Computed values

With PET-OMat-S (machine-learned potential), we obtain for NbVC (P3m1) a VRH shear modulus G of 75.40 GPa, a VRH Young's modulus of 201.7 GPa, an elastic tensor component C11 of 375.8 GPa, an elastic tensor component C12 of 122.6 GPa, an elastic tensor component C13 of 127.2 GPa and an elastic tensor component C33 of 358.8 GPa. Calculations on fcc Ca (Fm-3m) with PBEsol+D3(BJ) yield a computed Eg of 0.0 eV. When Ca (Fm-3m) is measured, the band gap is 0 eV (fcc, a metal, no gap). Calculations on a neutral Ga vacancy defect (site 1 of 4) in Ga2AlN3 (Cm) (pure-element reservoirs, 24-atom supercell) with PBE+D3(BJ) (remark: doubtful: it includes the strain energy of another functional's geometry) yield a formation enthalpy of 7.4 eV. Calculations on a (10-10)-oriented surface of SiC (silicon carbide) (P6_3/mmc) (7.4 Å thick) with PBE+D3 yield a DOS near EF (about ±0.2 eV) of 0.425 states/eV per atom. With DFT-r2SCAN, we obtain for AgCu2Al3(110) surface (P2/m) (4.8 Å thick) a mean nearest-neighbour (NN) spacing of 2.405 Å, a film thickness t from the outermost nuclear positions of 2.943 Å and a shortest interatomic distance of 2.374 Å. With DFT-r2SCAN, we obtain for a neutral Pt vacancy defect (next to 4 Ge, 4 Pt and 2 Si) in ordered PtGe0.5Si0.5 (Pmc2_1) (supercell size: 32 atoms) a DOS near EF (about ±0.4 eV) of 0.242 states/eV per atom. Calculations on a Cr-on-Fe substitution in CdI2-type ferrous iodide (1 out of 8) with rev-vdW-DF2 yield a lattice constant a of 3.965 Å, a lattice parameter c of 6.627 Å, an average of the 6 shortest interatomic distances from the doping site of 2.766 Å and a relative change in volume per atom of 0.235 %. With PBE0@PBE, we obtain for a sheet of HfZr2Se6 (P-31m) (1 layer) a CBM depth below vacuum of 4.4 eV.